DFT results

| Formula | Symmetry | Theory | Remark | Formation energy referenced to the P3m1 phases of AlB₂P₂Sb and AlB₂As₂Sb [meV atom⁻¹] |
|---|---|---|---|---|
| AlB₂AsPSb | Cm, #8 | vdW-DF-cx | doubtful: it includes the strain energy of another functional's geometry | 0.698 |